Computed values

Formula & Symmetry & Functional & Direction-averaged resistivity scaling figure of merit (ρ0λ) [10⁻¹⁶ Ω m²] & ρ0λ within the basal plane [10⁻¹⁶ Ω m²] & ρλ product along [001] [10⁻¹⁶ Ω m²] & Voigt-Reuss-Hill Poisson ratio ν_VRH & Longitudinal acoustic velocity (polycrystalline average) [km s⁻¹] & Shear sound speed (polycrystalline) [km s⁻¹] \\
\hline
MgScSe2 & R-3m & DFT (PBEsol) & 17.54 & 15.27 & 24.96 & 0.252 & 5.307 & 3.057 \\